Crystal & Symmetry & Functional & Remark & Result \\
\hline
NaLuBi2O6 & R3 & DFT-r2SCAN & doubtful & static dielectric constant κ 21.7 \\
ordered Cd$_{0.2}$Zn$_{0.8}$S$_{0.2}$Se$_{0.8}$ & No. 160 & DFT-PBEsol & doubtful & direction-averaged optical dielectric constant 7.376; directionally averaged lattice thermal conductivity κ$_{L}$ at 300 K 5.871 W/m-K; lattice contribution to the thermal conductivity normal to the c axis at 300 K 6.647 W/m-K; mean κ$_{lat}$ of the monoisotopic crystal at T = 300 K 6.029 W/m-K; mean long-wavelength refractive index 2.716 \\